{"compound": "EtOH adsorbed on GaAs(100)-(2×2), ending in As-S pairs", "system": "coverage 0.78 per nm², intact", "method": "r2SCAN+rVV10", "length of the shortest O-H···S H-bond, measured from the adsorbate H atom to the acceptor [Å]": 2.40, "maximum adsorption-induced C–O bond length change [Å]": 0.013}